| Compound | Symmetry | Theory | Result |
|---|---|---|---|
| Pa2NHSe2 | Ibam | DFT-r2SCAN | Pa-projected spin moment magnitude from a calculation with spin-orbit coupling 0.59 μB; total spin mag. moment incl. SO coupling 1.75 μB per formula unit |
| monoclinic CoAu2Sn6 | No. 14 | DFT-r2SCAN | Co-projected spin moment magnitude from a calculation with spin-orbit coupling 0.96 μB |
| trigonal NaPtTeO6 | No. 163 | DFT-r2SCAN | Pt-projected spin moment magnitude from a calculation with spin-orbit coupling 0.24 μB; total spin mag. moment incl. SO coupling 0.83 μB per formula unit |
| monoclinic Bi2InCrO6 | No. 14 | r²SCAN+U | Cr-projected spin moment magnitude from a calculation with spin-orbit coupling 2.45 μB; total spin mag. moment incl. SO coupling 2.99 μB per formula unit |
| monoclinic AmTi2O6 | No. 12 | DFT-r2SCAN | Am-projected spin moment magnitude from a calculation with spin-orbit coupling 4.41 μB |
| monoclinic TlCuMnCl6 | No. 5 | r²SCAN+U+rVV10 | Cu-projected spin moment magnitude from a calculation with spin-orbit coupling 0.59 μB; Mn-projected spin moment magnitude from a calculation with spin-orbit coupling 3.80 μB; total spin mag. moment incl. SO coupling 5.00 μB per formula unit |
| rhombohedral Cs2Pa3OsO12 | No. 166 | DFT-r2SCAN | Os-projected spin moment magnitude from a calculation with spin-orbit coupling 0.37 μB; total spin mag. moment incl. SO coupling 0.91 μB per formula unit |
| EuHfP2 | R-3m | DFT-r2SCAN | Eu-projected spin moment magnitude from a calculation with spin-orbit coupling 6.59 μB |